Simulation summary

PBEsol ΔSCF on r2SCAN+rVV10 geometries predicts that a surface Zn atom (bonded to 3 O, and to F of the adsorbate; 1.6 Å below the adsorbate-free surface's top heavy atom; one of 2 alike) beside reacted ClF3 (split into ClF2 (on In and O) and F (on Zn)) on clean amorphous InGaZnO4 (coverage 0.86 × 10¹⁴ cm⁻²) (remark: its lab check passed, but had no case like this; one small patch, and a learned potential made the glass; other products may be lower) has a core-level Zn 2p3/2 binding-energy shift (relative to the substrate's own line) of 0.23 eV.